Computed values

amorphous SiO₂ with a surface OH density of 4.1 nm⁻², etch step (*O)Si(OH)3 + H2O(g) + H2O(g) → *OH + H2O(g) + Si(OH)4(g) (H2O breaking the last Si-O back bond, with a second H2O as the proton's relay; once the site has reacted with 2 H2O), initial coordination shell of the reacting Si: 4 O at 1.62, 1.63, 1.63 and 1.63 Å, scissile bond 1.63 Å, supercell area 1.45 nm² by transition-state theory on HSE06-D3(BJ)//r2SCAN+rVV10 (remark: r2SCAN+rVV10 missed its lab check on barriers; one patch of a glass that a learned potential made; one site of one small amorphous model; the products lie above the transition state; the saddle may be that of another motion; the surface is metastable, as it has a lower form) => base-10 logarithm of the first-order rate constant in s⁻¹ for reaction of the adsorbed reactant at 25 °C -19.3, base-10 logarithm of the first-order rate constant in s⁻¹ for reaction of the adsorbed reactant at 250 °C -6.2, base-10 logarithm of the first-order rate constant in s⁻¹ for reaction of the adsorbed reactant at 600 °C 0.8